{"compound": "ordered Hf0.125Zr0.875N", "space_group": "C2/m, no. 12", "system": "point defect H_i^{0}, 32-atom cell, from the pure elements", "method": "PET-OMAD-S (machine-learned potential)", "E_form [eV]": 1.2}
{"compound": "CuAu-type In0.5Ga0.5P", "system": "point defect V_In^{0}, 32-atom cell", "method": "DFT-PBE", "average outward breathing displacement of the defect's nearest neighbours [Å]": -0.223, "maximum atomic displacement in the host lattice [Å]": 0.287}